| crystal | system | theory | remark | molecular adsorption energy (negative if bound) [eV] |
|---|---|---|---|---|
| clean c-TaN(100), distorted | dichlorobis(cyclopentadienyl)hafnium adsorbed, 1.54 nm² cell | RPBE//r²SCAN+rVV10 | not checked against measurements; a structure isn't fully relaxed; its electronic state is in doubt; the ideal slab's distortion is peculiar to this cell | -0.07 |
| (111) face of TiN with a complete NH adlayer in the bulk-continuation nitrogen sites | tricarbonyl(trimethylenemethane)ruthenium adsorbed, 0.93 nm² cell | optB88-vdW//r²SCAN+rVV10 | not checked against measurements | -0.58 |
| H-covered Si0.5Ge0.5(100)-(2×1) in which both atoms of every dimer carry one H each | Si3H8 adsorbed, 1.22 nm² cell | HSE06-D3(BJ)//r²SCAN+rVV10 | not checked against measurements; one random arrangement of the alloy | -0.69 |
| bare (111) face of copper | RuO4 adsorbed on a full inhibitor layer of butyl(dimethylamino)dimethylsilane (bound by SiMe2(nBu)(NMe2) → SiC8H20N* + ½ H2; 1.3 per nm²), 1.48 nm² cell | r²SCAN+rVV10 | not checked against measurements | -4.08 |
| bare (110) face of tungsten | bis(diethylamino)silane adsorbed on a full inhibitor layer of aniline (bound by aniline → C6H6N* + ½ H2; 2.7 per nm²), 1.48 nm² cell | optB88-vdW//r²SCAN+rVV10 | not checked against measurements | -1.03 |
| H/Si(110) (1 H on each first-layer Si) | tetrakis(ethylmethylamido)hafnium adsorbed, 1.25 nm² cell | ωB97M-V//r²SCAN+rVV10 | not checked against measurements; crowded by its periodic images | -0.86 |
| bare (110) face of tantalum | tetrakis(dimethylamido)hafnium adsorbed, 1.23 nm² cell | rev-vdW-DF2//r²SCAN+rVV10 | this method missed its lab check on desorption | -2.86 |
| a-SiO2 with an OH site density of 4.1 sites/nm² | trihydrido(trimethylamine)aluminium adsorbed, 1.45 nm² cell | HSE06-D3(BJ)//r²SCAN+rVV10 | not checked against measurements; one patch of a glass that a learned potential made; the slab has a lower form | -1.29 |
| bare Ru(0001) | tetrakis(dimethylamido)hafnium adsorbed on a full inhibitor layer of octylphosphonic acid (bound by OctPO3H2 → PC8H18O3* + ½ H2; 5.7 per nm²), less one molecule per cell,, 1.57 nm² cell | r²SCAN+rVV10 | not checked against measurements; the reference layer relaxed to a lower form | -0.74 |
| bare (0001) face of cobalt | H2O adsorbed on a full inhibitor layer of 3-hexyne (bound by hexyne → C6H9* + ½ H2; 3.4 per nm²), 1.47 nm² cell | optB88-vdW//r²SCAN+rVV10 | r2SCAN+rVV10 missed its lab check on layers' densities and losses | -0.24 |
| bare a-HfO2 | tricarbonyl(trimethylenemethane)ruthenium adsorbed on a full inhibitor layer of aniline (bound by aniline → C6H6N* + H*; 1.7 per nm²), less one molecule per cell,, 1.19 nm² cell | r²SCAN+rVV10 | not checked against measurements; one patch of a glass that a learned potential made; the reference layer relaxed to a lower form | -1.12 |
| amorphous Si3N4 surface with 4.3 NH2 nm⁻² and 4.3 NH nm⁻² | bis(cyclopentadienyl)dihydridomolybdenum adsorbed on a full inhibitor layer of acetic acid (bound by AcOH + NH2* → C2H3O2* + NH3; 4.3 per nm²), less one molecule per cell,, 1.16 nm² cell | HSE06-D3(BJ)//r²SCAN+rVV10 | not checked against measurements; one patch of a glass that a learned potential made; the slab has a lower form | -0.91 |
| Mo native oxide, modeled as a-MoO3 with 4.1 OH/nm² | H2O adsorbed on a full inhibitor layer of 3-hexyne (bound by hexyne + H* → C6H11*; 2.7 per nm²), 1.46 nm² cell | optB88-vdW//r²SCAN+rVV10 | r2SCAN+rVV10 missed its lab check on layers' densities and losses; one patch of a glass that a learned potential made | -0.91 |
| bare (110) face of molybdenum | AlCl3 adsorbed, 1.12 nm² cell | RPBE//r²SCAN+rVV10 | not checked against measurements | -1.50 |
| bare (111) face of rhodium | tetrakis(dimethylamido)hafnium adsorbed on a full inhibitor layer of (dimethylamino)trimethylsilane (bound by SiMe3(NMe2) → SiC5H14N* + ½ H2; 2.0 per nm²), 0.99 nm² cell | optB88-vdW//r²SCAN+rVV10 | not checked against measurements; its electronic state is in doubt; r2SCAN+rVV10's magnetism here may be an artefact | -1.26 |
| hydroxylated wurtzite ZnO(0001) (5.6 bridging OH/nm²) | tetrakis(dimethylamido)hafnium adsorbed on a full inhibitor layer of butanethiol (bound by BuSH + OH* → C4H9S* + H2O; 5.5 per nm²), 1.44 nm² cell | r²SCAN+rVV10 | not checked against measurements; the polar slab has an unscreened field | -0.56 |
| amorphous Al2O3 with 7.2 OH per nm² | MoO2Cl2 adsorbed on a full inhibitor layer of butylsilane (bound by SiH3(nBu) + H* → SiC4H11* + H2; 2.7 per nm²), less one molecule per cell,, 1.11 nm² cell | rev-vdW-DF2//r²SCAN+rVV10 | not checked against measurements; one patch of a glass that a learned potential made; the slab has a lower form | -0.57 |
| wurtzite CoO(0001) with 5.7 bridging OH per nm² (a model of cobalt's native oxide) | (1,3-cyclohexadiene)(p-cymene)ruthenium adsorbed, 1.40 nm² cell | HSE06-D3(BJ)//r²SCAN+rVV10 | not checked against measurements | -1.21 |